First-principles data

Calculations on CsTlO2 in C2/m with rMS-RPBEl yield an average volume per atom of 19.2 Å3/atom.